Crystal; Space group; System; Theory; Remark; Result
Al1 As1 Ga3 P2 Sb1; P1, triclinic; P = 2 GPa; GFN1-xTB (tight binding); -; V/N 23.0 Å³ per atom
Co4 Fe1 Ni1 Pt6; Pmm2, orthorhombic; -; LDA; -; net magnetic moment μ 1.04 Bohr magnetons per atom
Pd6 Sc1 Ti1; P4/mmm, tetragonal; -; PBEsol+SOC; doubtful; density of states within about 0.2 eV of the Fermi energy 0.551 states/eV per atom
Al1 Mo1 W6; R-3m, rhombohedral; -; EAM (force field); -; V/N 16.3 Å³ per atom
trilithium tantalate (Li3TaO4); Pmn2_1, orthorhombic; P = 5 GPa; PBEsol; -; electron effective mass 1.02 m_e
ordered W0.5Mo0.5Te2; Amm2, orthorhombic; -; LDA; -; electron effective mass 0.46 m_e
Cd3 Se2 Te3 Zn2; R3m, rhombohedral; -; Stillinger-Weber (force field); -; "isotropic shear modulus μ (Hill approximation) 23.90 GPa; modulus of elasticity (Hill average) 61.93 GPa; C11 83.49 GPa; C12 34.06 GPa; C13 32.57 GPa; C33 89.85 GPa"
Sb1 Te3 Y4; Cmmm, orthorhombic; -; r2SCAN; -; enthalpy of formation -1.54 eV per atom
post-perovskite zinc metagermanate; -; -; RPA@r2SCAN; -; enthalpy of formation -1.68 eV per atom
BaCrS2; P4/nmm; -3% biaxial strain in the (001) plane; MACE-MPA-0 (machine-learned potential); -; "ΔE vs. the undeformed cell 18.68 meV atom⁻¹; mean biaxial stress (tension positive) -4.285 GPa"
Mg2Hf2Sc; I4/mmm; -; PBEsol; -; V/N 21.6 Å³ per atom
trirutile copper(II) tantalate; -; uniaxially strained by -4.5% along [110]; r2SCAN; -; "lattice constant a 4.672 Å; c-axis length 9.264 Å; ρ 8.576 g/cc; average nearest-neighbor distance 1.968 Å; minimum first-shell distance around Cu 1.948 Å; d_max from Cu to its first coordination shell 2.188 Å"
Al3 Cu5 Pt4; P3m1, trigonal; -; HSE06; -; enthalpy of formation -0.57 eV per atom
C1 Ge3 Sn8; P3m1, trigonal; +3% (0001) biaxial strain, out-of-plane dimension fixed; MS2; -; density of states within about 0.4 eV of the Fermi energy 0.173 states/eV per atom
ordered Hf0.25Ti0.75O2; C222, orthorhombic; -; LAK; doubtful: it includes the strain energy of another functional's geometry; enthalpy of formation -3.53 eV per atom
ordered Sn0.5Ge0.5O2; Cmmm, orthorhombic; -; r2SCAN; -; "lattice constant a 6.437 Å; b-axis lattice constant 6.551 Å; c-axis length 3.050 Å; ρ 6.593 g/cc; average nearest-neighbor distance 1.924 Å"